In experiments on Sr2Fe2O5 (Pnma), the ordered moment is 4.5 μB (for Fe, 77 K). Sr2Fe2O5 (space group #123) was studied in DFT-PBE, where its average DOS within approximately ±0.2 eV of the Fermi level equals 0.315 states/eV per atom, its spin polarization P close to the Fermi level equals -74.74 % and its maximum spin magnetic moment on a single atom equals 3.107 μ_B.
Rh3Al (space group #187) (in the Co3Al lattice) was studied in DFT-PBE, where its average DOS within approximately ±0.2 eV of the Fermi level equals 0.894 states/eV per atom and its Fermi-surface average of vF equals 3.684 10⁵ m/s.